TiCrSn$_{2}$O$_{8}$ (space group No. 71); DFT (LDA) (remark: doubtful: it includes the strain energy of another functional's geometry); ΔH$_{mix}$ relative to CrSnO$_{4}$ (Cmmm) and TiSnO$_{4}$ (Cmmm) 21.17 meV atom⁻¹
Ge$_{3}$P$_{4}$ (space group No. 227); DFT (PBEsol); formation enthalpy 0.2 eV per atom
In$_{2}$GaAsSb$_{2}$ (space group No. 156), -1.5% biaxial strain in the (0001) plane; DFT (r2SCAN); theoretical bandgap 0.0 eV
LaAuO$_{2}$ (space group No. 166); DFT (PBEsol) (remark: without LO-TO splitting); highest phonon wavenumber at q = 0 (without LO–TO splitting) 642 cm⁻¹
In$_{5}$Zn (space group No. 65); DFT (LDA); density of states within about 0.2 eV of the Fermi energy 0.453 states/eV per atom
CaCuAsN (space group No. 129); DFT (r2SCAN); calculated density 5.106 g/cm^3; mean distance to the closest neighbouring atom 2.075 Å; a 3.786 Å; cell length c 8.739 Å; mean distance between the copper site and the 8 closest atoms 2.527 Å
LuBr$_{2}$Cl (space group No. 1); HSE06+BSE (remark: doubtful); binding energy E$_{b}$ of the lowest-energy direct exciton 1.324 eV; excitation energy of the lowest-lying bright excitonic state 4.476 eV; n at 589 nm including e–h interaction 1.989
CdHg$_{3}$STe$_{3}$ (space group No. 38); DFT (PBEsol); bulk modulus B 45 GPa